crystal & space group & case & theory & unit-cell edge length a [Å] & cell length c [Å] & mean nearest-neighbor distance d_NN of the dopant site [Å] & relative variation of the volume per atom [%] \\
\hline
dimagnesium silicate (Mg2SiO4) & I-42d & substitutional Se on the O site, sublattice concentration 1/24 & DFT-HSE06 & 7.050 & 6.587 & 2.224 & 4.032 \\